Calculations on W substituting for Al at the Σ3 (111)[1-10] symmetric tilt grain boundary in CsCl-type NiAl (one solute atom per 0.57 nm²) with PBEsol (remark: not checked against measurements) yield a ΔE_seg for the lowest-energy segregation site, bulk NiAl substitutional reference (negative = attractive) of -0.67 eV.